Calculations on an O atom (in C4H10AlO4; bonded to H and O) of the adsorbed product of the step O-AlMe(OiPr)* + O3 → O-AlMe(OCMe2-OOOH)* (earlier: AlMe2(OiPr) monomer binds at O-H and loses Me as CH4) on hydroxylated α-cristobalite SiO2(101) (single silanols, 4.9 OH/nm²) (areal coverage of 0.61 per square nanometer) with PBEsol ΔSCF on r2SCAN+rVV10 geometries (remark: its lab check passed, but had no case like this; the product may have lower forms; less sure, as electrons probably drifted into a level that the hole pulls down) yield a core-level O 1s binding energy (from the vacuum level of the adsorbate-free surface, calibrated to one measured line) of 539.08 eV and a core-level O 1s binding-energy shift (relative to the substrate's own line) of 1.14 eV.
Calculations on an O atom (bonded to C) of intact adsorbed tricarbonyl(2,3-dimethylbutadiene)ruthenium on hydroxylated m-HfO2(-111) slab with 2.3 singly coordinated and 2.3 bridge-bonded OH groups per nm² of surface (areal coverage of 0.76 per square nanometer) with r2SCAN ΔSCF on r2SCAN+rVV10 geometries (remark: its lab check passed, but had no case like this) yield a core-level O 1s binding energy (from the vacuum level of the adsorbate-free surface, calibrated to one measured line) of 539.30 eV, a core-level O 1s binding-energy shift (relative to the substrate's own line) of 4.09 eV, an initial-state part of the O 1s shift (relative to the substrate's own line) of 3.14 eV and a final-state (screening) part of the O 1s shift (relative to the substrate's own line) of 0.95 eV.